Calculated properties

| compound | functional | remark | thermochemical threshold energy at 0 K [eV] |
|---|---|---|---|
| electron-impact cracking of NbCl2 gas to NbCl⁺ + Cl + 2e⁻ | CCSD(T)//ωB97X-D3(BJ) | not checked against measurements | 12.26 |